Calculated properties

crystal & case & method & remark & formation energy from 0.5 rutile TiO$_{2}$ and 0.5 rutile GeO$_{2}$ [meV per formula unit] \\
\hline
rutile TiO$_{2}$–GeO$_{2}$ with (110) superlattice ordering & 1 and 1 cation planes in turn, stress-free & LDA & not checked against measurements & 27.0 \\